Computed values

Calculations on Ca2TiTaO6 (space group P21/m) with r²SCAN+U yield a second-order elastic constant C44 of 97.6 GPa, a second-order elastic constant C55 of 98.2 GPa, a second-order elastic constant C66 of 78.4 GPa, a second-order elastic constant C15 of 4.5 GPa, a second-order elastic constant C25 of -3.9 GPa and a second-order elastic constant C35 of -2.2 GPa.